Computed values

B2Ca2GeO7 (#113), n-type conduction
functional: HSE06+SOC
Seebeck coefficient at 600 K (doping 1e+18 per cm³): -515 μV/K
Seebeck coefficient at 600 K (doping 1e+19 per cm³): -319 μV/K
Seebeck coefficient at 600 K (doping 1e+20 per cm³): -141 μV/K
Seebeck coefficient at 600 K (doping 1e+21 per cm³): -44 μV/K

AlNTi2 MAX phase, temp. 600 K
functional: DFT (r2SCAN)
remark: metallic, and in good metals electrons carry most of the heat; by r2SCAN, their part is 41 W/(m K) at 300 K; the lattice part leaves out scattering by electrons, so may be too high
lattice thermal conductivity (a): 20 W/(m K)
lattice thermal conductivity (b): 20 W/(m K)
lattice thermal conductivity (c): 11 W/(m K)

ordered ZnSe0.5S0.5 (#160), temp. 600 K
functional: DFT (r2SCAN)
lattice thermal conductivity within one 100 nm grain (a): 4.2 W/(m K)
lattice thermal conductivity within one 100 nm grain (b): 4.2 W/(m K)
lattice thermal conductivity within one 100 nm grain (c): 3.7 W/(m K)

thorium triselenide (ThSe3) (#11), n-type conduction
functional: HSE06+SOC
Seebeck coefficient at 300 K (doping 1e+18 per cm³): -536 μV/K
Seebeck coefficient at 300 K (doping 1e+19 per cm³): -341 μV/K
Seebeck coefficient at 300 K (doping 1e+20 per cm³): -167 μV/K
Seebeck coefficient at 300 K (doping 1e+21 per cm³): -43 μV/K